DFT results

* KPbYCl6 (P-31c): r2SCAN+rVV10 energy above hull 44 meV/atom, cohesive energy 3.99 eV/atom, density 3.19 g/cm³, formation energy with spin-orbit coupling -2.154 eV/atom
* monoclinic SrSnVO₅ (C2/c, #15): r2SCAN+U shifted to the HSE06 gap refractive index at long wavelengths 1.92, electronic permittivity 3.69, refractive index at 589 nm 1.97, birefringence at long wavelengths 0.099, birefringence at 589 nm 0.111, Abbe number 19
* TlFe2Cl6 (C2): r2SCAN+U+rVV10 electron effective mass 12.00 m_e
* CeMnSi (P4/nmm): DFT (r2SCAN) log moment slope with log volume 0.63, hydrostatic bulk modulus 61.2 GPa